First-principles data

## the aqueous equilibrium [Ge(OH)5]⁻ + C6H5NO2 ⇌ [Ge(C6H4NO2)(OH)4]⁻ + H2O, ligand, in any protonation state: picolinate
r2SCAN-D4/SMD//B3LYP-D4 with 12 explicit outer waters results
remark: not checked against measurements, and ωB97M-V/SMD's mean absolute error on binding constants is 2.5 log units
base-10 logarithm of the equilibrium constant at 25 °C: 5.8

## association of [MoO<sub>3</sub>(OH)]⁻ with C<sub>4</sub>H<sub>6</sub>O<sub>5</sub> in aqueous solution, yielding [MoO<sub>2</sub>(C<sub>4</sub>H<sub>4</sub>O<sub>5</sub>)(OH)(H<sub>2</sub>O)]⁻, ligand, in any protonation state: L-malate
PBE0-D3(BJ)/SMD//B3LYP-D4 with 12 explicit outer waters results
remark: not checked against measurements, and ωB97M-V/SMD's mean absolute error on binding constants is 2.5 log units
base-10 logarithm of the equilibrium constant at 25 °C: 0.7